DFT results

Compound; Symmetry; System; Theory; Calculated bandgap energy [eV]
tetragonal Al4 Rh1 Zn1; #141; -; DFT (LDA); 0.0
orthorhombic indium vanadate; -; -; DD-RSH-CAM; 6.4
IrSi2; Fm-3m; -; vdW-DF2; 0.0
orthorhombic ordered Ga0.5Al0.5P0.25As0.75; #42; (001) plane strained biaxially by +1.5%, remaining dimensions unchanged; B1WC; 1.9
monoclinic ordered PtZr0.5Ti0.5S2Se2; #12; -; HSE06+D3(BJ); 0.6
AlCoRhNi; Pmmm; -; HISS; 0.0
tetragonal Ag1 Cs2 I1; #123; -; rVV10; 0.8
Ti2IrCu5; C222; -; HISS+SOC; 0.0